DFT results

| formula | case | method | remark | activation barrier from the adsorbed reactant [eV] |
|---|---|---|---|---|
| reaction Al(CH3CH(CH2)CH3)2(Cp)* → Al(CH3CH(CH2)CH3)(Cp)* + CH3CH(CH2)CH3* on Al-terminated NiAl(100) | - | r2SCAN+rVV10//rev-vdW-DF2 | the same calculation in rev-vdW-DF2 missed its lab check; a bond is so stretched that an adsorbate may be little more than its pieces; an adsorbate's ring lies on the surface, and has nearly left its metal | 0.59 |
| reaction Cu(P(CH3)3)(acac)* → Cu(P(CH3)3)* + acac* on Al-terminated θ-CuAl2(001) precovered with 15.9 Al per nm² | 1.83 nm² cell, acac: acetylacetonate | RPBE//rev-vdW-DF2 | an adsorbed state may be short-lived; the saddle has no imaginary mode on a rigid slab; the top lies below the separated reactants or products | -0.51 |
| the reaction Ir(acac)(CO)* → Ir(CO)* + acac* on Ir(100) | acac: acetylacetonate | RPBE//rev-vdW-DF2 | the saddle is mainly another motion than the bond's breaking | 0.57 |
| reaction Ru(dmbd)(CO)3* → Ru(CH3C(CH)C(CH2)CH3)(CO)3* + H* on Ru(10-15) precovered with 1.2 dmbd per nm² | 1.69 nm² cell, dmbd: 2,3-dimethylbutadiene | optB88-vdW//rev-vdW-DF2 | the same calculation in rev-vdW-DF2 missed its lab check on clean surfaces' barriers; an adsorbed state may be short-lived | 0.81 |